{"formula": "AlCa₂NbO₆", "sg": "Fm-3m", "xc": "GGA-PBEsol", "shear modulus (Hill average) [GPa]": 108.1, "Young's modulus (Hill average) [GPa]": 271.7, "elastic constant C11 [GPa]": 342.4, "elastic constant C12 [GPa]": 107.8, "elastic constant C44 [GPa]": 102.4}
{"formula": "AsAuKRb", "sg": "P2₁/m", "xc": "PET-OMat-S (machine-learned potential)", "shear modulus (Hill average) [GPa]": 7.76, "Young's modulus (Hill average) [GPa]": 20.32, "Poisson's ratio (Hill average)": 0.309, "longitudinal speed of sound in a polycrystal [km/s]": 2.368, "transverse speed of sound in a polycrystal [km/s]": 1.245, "elastic Debye temperature [K]": 129.4}
{"formula": "Sc6In2N", "sg": "Fm-3m", "xc": "PET-OMat-S (machine-learned potential)", "shear modulus (Hill average) [GPa]": 52.24, "Young's modulus (Hill average) [GPa]": 127.4, "elastic constant C11 [GPa]": 131.3, "elastic constant C12 [GPa]": 47.79, "elastic constant C44 [GPa]": 60.66, "Poisson's ratio (Hill average)": 0.219}
{"formula": "Br₄C₄S₃", "sg": "P-1", "case": "constrained to the C₄Cl₄S₃ lattice", "xc": "rVV10", "shear modulus (Hill average) [GPa]": 10.74, "Young's modulus (Hill average) [GPa]": 28.69, "Poisson's ratio (Hill average)": 0.335}
{"formula": "V4W3", "sg": "I4/mmm", "xc": "PET-OMat-S (machine-learned potential)", "shear modulus (Hill average) [GPa]": 53.49, "Young's modulus (Hill average) [GPa]": 148.4, "elastic constant C11 [GPa]": 330.2, "elastic constant C12 [GPa]": 163.9, "elastic constant C13 [GPa]": 165.3, "elastic constant C33 [GPa]": 331.0}
{"formula": "Ba₃O₆Se", "sg": "R-3", "xc": "SevenNet-l3i5 (machine-learned potential)", "shear modulus (Hill average) [GPa]": 20.78, "Young's modulus (Hill average) [GPa]": 57.94, "elastic constant C11 [GPa]": 121.5, "elastic constant C12 [GPa]": 70.99, "elastic constant C13 [GPa]": 72.81, "elastic constant C33 [GPa]": 146.4}
{"formula": "Cu₅PdSn₂", "sg": "Pmm2", "xc": "SevenNet-l3i5 (machine-learned potential)", "shear modulus (Hill average) [GPa]": 20.61, "Young's modulus (Hill average) [GPa]": 58.32, "Poisson's ratio (Hill average)": 0.415, "longitudinal speed of sound in a polycrystal [km/s]": 3.907, "transverse speed of sound in a polycrystal [km/s]": 1.490, "elastic Debye temperature [K]": 205.0}
{"formula": "Co₃MnY₂", "sg": "R-3m", "xc": "PET-OMat-S (machine-learned potential)", "shear modulus (Hill average) [GPa]": 39.11, "Young's modulus (Hill average) [GPa]": 104.1, "elastic constant C11 [GPa]": 155.9, "elastic constant C12 [GPa]": 71.23, "elastic constant C13 [GPa]": 71.62, "elastic constant C33 [GPa]": 184.4}